Computed values

With HSE06 hybrid DFT, we obtain for hexagonal V4C2GaSn (No. 187) (remark: without LO-TO splitting) a top zone-centre optical mode of 684 cm^-1.
Calculations on triclinic C28H24N2O4S4 (No. 2) (at 1 GPa) with rVV10 (remark: doubtful: the cell isn't fully relaxed; without LO-TO splitting) yield a top zone-centre optical mode of 3161 cm^-1.
Calculations on Zr2FeRh (Cmmm) with MACE-MPA-0 (machine-learned potential) (remark: without LO-TO splitting) yield a top zone-centre optical mode of 221 cm^-1.
Calculations on trigonal B2S3 (No. 152) with MACE-MPA-0+D3(BJ) (machine-learned potential) (remark: without LO-TO splitting) yield a top zone-centre optical mode of 903 cm^-1.